compound & symmetry & case & functional & remark & result \\
\hline
the reaction (Cp)* → cyclo[CCHCHCHCH]* + H* on Ni-terminated δ-Ni2Si(100) (axes b < a < c) precovered with 15.3 Si per nm² & - & 1.05 nm² cell & rev-vdW-DF2 & this method missed its lab check on clean surfaces' barriers; the surface itself rearranges; the barrier may be too high, as the path starts above the reactants' lowest state & energy barrier for the surface reaction from the adsorbed initial state 1.48 eV \\
InAl3P4 & P-43m & Ba on Al's site, an ordered alloy & r2SCAN with HSE06 band edges + a polaron self-interaction correction & the host's gap may be too narrow; this method missed its lab check & charge-state transition level (0/-) referenced to the VBM 1.08 eV; charge-state transition level (0/-) under the CBM 1.32 eV \\
SiH(NMe2)3 adsorbed on hydroxylated rutile SnO2(110), with 4.7 terminal OH and 4.7 bridging OH per nm² & - & coverage 0.78 per nm², intact & r2SCAN+rVV10 & at best metastable, as a reacted form is lower in r2SCAN+rVV10 & deformation energy of the substrate 0.21 eV; deformation energy of the adsorbate 0.22 eV; interaction energy of adsorbate and substrate frozen in their adsorbed geometries -1.23 eV; non-local van der Waals contribution to the adsorption energy -0.57 eV \\
bare β-Si3N4(0001) & - & C atom (in CH3; bonded to 3 H, and to Si of the surface) of reacted SiMe3(NHSiMe3) (split into C5H16NSi2 (on N and Si) and CH3 (on Si)), coverage 0.67 per nm² & PBEsol ΔSCF on r2SCAN+rVV10 geometries & its lab check passed, but had no case like this; the surface is metastable, as it has a lower form; other products may be lower & BE(C 1s) relative to E_vac of the surface prior to adsorption (single-line experimental calibration) 289.10 eV \\
MgZnSe2 & P-4m2 & Cl on Se's site, an ordered alloy & r2SCAN+rVV10 with HSE06 band edges + a hydrogenic model with r2SCAN's band mass & the host's gap may be too narrow; this method missed its lab check & charge-state transition level (+/0) referenced to the VBM 2.90 eV; charge-state transition level (+/0) under the CBM 0.04 eV \\
surface reaction Si3H8* → SiH3SiH2* + SiH3* over Si-terminated C54-phase TiSi2(111) pre-covered by 10.3 adsorbed CH3 per square nanometre & - & 1.36 nm² cell & RPBE//rev-vdW-DF2 & the layer has a lower arrangement that the search missed; the surface itself rearranges; may include a further rebuilding of the surface; only an estimate, as no saddle converged; it binds differently on the clean surface & change in apparent activation energy relative to the clean surface, both measured from the gas phase 2.87 eV \\
the reaction AlH3(N(CH3)3)* → AlH3* + N(CH3)3* on Al/Ni-terminated NiAl(110) precovered with 2.4 dmap per nm² & - & 1.64 nm² cell, dmap: 1-dimethylamino-2-propoxide & harmonic transition-state theory on rev-vdW-DF2 & this method missed its lab check on clean surfaces' barriers; the layer has a lower arrangement that the search missed; the barrier may be far too high, as the path may not begin at the reactant's lowest pose; any barrier to entering the layer is left out; may be too fast, as any rise to the separated fragments isn't counted & log₁₀ of the reaction probability per gas-surface collision at 300 °C, without blocking by the layer -0.1 \\
Ge(111) capped by a monolayer of H, one on each topmost Ge & - & etch step (*Ge)3Ge(OCH3) + HCl(g) → (*Ge)2GeCl(OCH3) + *GeH (HCl breaking the Ge-Ge back bond), 1.25 nm² cell & transition-state theory on rev-vdW-DF2//r2SCAN+rVV10 & r2SCAN+rVV10 missed its lab check on barriers & log10 of the gas-surface reaction rate per open site in s⁻¹ at 1 Torr and 25 °C, gas phase as the initial state -19.9; log10 of the gas-surface reaction rate per open site in s⁻¹ at 1 Torr and 250 °C, gas phase as the initial state -10.1; log10 of the gas-surface reaction rate per open site in s⁻¹ at 1 Torr and 600 °C, gas phase as the initial state -4.7; log10 of the rate constant (s⁻¹) from the adsorbed state at 25 °C -16.9; log10 of the rate constant (s⁻¹) from the adsorbed state at 250 °C -4.3; log10 of the rate constant (s⁻¹) from the adsorbed state at 600 °C 2.5 \\
bilayer of GaSe-type GaInS2 (S-In-Ga-S from the bottom) on SnS2 midway between AbC AccA and AbC BaaB stacking & - & sites lettered from the bottom, anions in capitals, strained to a common lattice & HSE06-D3(BJ) on r2SCAN+rVV10 geometries & not checked against measurements; sensitive to the layer spacing, which this method didn't relax & energy relative to AbC AccA stacking 24.90 meV per unit cell \\
In-Ga-Zn oxide (amorphous, 2:3:1 metal atomic ratio) & - & O atom (bonded to 2 In and 1 Ga at 1.85 to 2.19 Å), defect-free, quenched sample 3 & LAK on r2SCAN geometries & such values missed their lab check; a learned potential made the glass & ¹⁷O quadrupole coupling C_Q (eQV_zz/h) 5.43 MHz \\
CH3CH2OH* → CH3CH2O* + H* on Mo(110) precovered with 8.9 Cl/nm² & - & 1.12 nm² cell & RPBE//rev-vdW-DF2 & it binds differently on the clean surface & change in apparent activation energy relative to the clean surface, both measured from the gas phase 1.75 eV \\
shorted capacitor of monoclinic (P21/c) ZrO2 (001) between RuAl(110) electrodes & - & 8 cation planes thick, clamped to the polar phase's lattice, twofold axis a along the polar phase's long axis, CsCl-type RuAl strained to fit the film, abrupt single-domain model & RPBE on r2SCAN+rVV10 geometries & not checked against measurements & E(capacitor) − E(same capacitor, polar film) -85 meV per formula unit; areal interface-plus-field energy relative to the polar capacitor -0.14 J m-2 \\
GaN & - & Cd_Ga-Fe_Ga complex, charge -1, spin 5/2, about Cs symmetry, nucleus: Ga with 4 N at 1.94 to 1.95 Å, 3.17 Å from the atom with the most spin, mean of 2 alike, the lower in isotropic coupling's size of 2 such & DD-PBE0 on HSE06 geometries & the isotropic part lacks core polarization & Fermi contact term for ⁶⁹Ga 6.49 MHz; anisotropic part (A∥ − a_iso)/2 of the ⁶⁹Ga hyperfine interaction 0.87 MHz \\
a Si vacancy with added 2 H near the interface of amorphous SiO2 on amorphous InGaZnO4 & - & 1.8 Å into the amorphous SiO2 from interface 1 & HSE & one site in one model; shallow levels aren't counted; includes a wider rearrangement of the stack & most stable defect charge state with the Fermi energy at the amorphous InGaZnO4 valence-band edge 2 e; stable charge state at the CBM of amorphous InGaZnO4 -2 e \\
amorphous In-Zn oxide (In:Zn = 1:2) & - & O atom (bonded to 1 In and 3 Zn; 3.66 Å from the defect) at an O vacancy holding one H (charge -1; as H on metal; the missing O was bonded to 3 Zn; nearest metals Zn at 1.7 Å, Zn at 1.7 Å, Zn at 2.8 Å, Zn at 3.1 Å and In at 3.1 Å) & r²SCAN & not checked against measurements; a learned potential made the glass; it may ionize in a larger cell; metals trap two of the electrons, and in HSE06 such forms are almost never as stable as charge +1; includes a lasting rearrangement of the glass; without the cell's charged background, about 0.2 eV higher per unit of positive charge; with the core hole its sign may differ & initial-state O 1s core-level binding energy shift relative to the O average in the defect-free film 0.02 eV; initial-state ΔBE(O 1s) vs. the same atom without the defect -0.29 eV \\
gaseous Sn(OtBu) & - & name: (tert-butoxo)tin & binary-encounter-Bethe (BEB) theory on G0W0 levels//ωB97X-D3(BJ) & not checked against measurements & electron-impact TICS at 8 eV 0.464 Å²; electron-impact TICS at 10 eV 1.05 Å²; electron-impact TICS at 12 eV 1.93 Å²; electron-impact TICS at 15 eV 3.95 Å²; electron-impact TICS at 20 eV 8.06 Å²; electron-impact TICS at 30 eV 13.5 Å² \\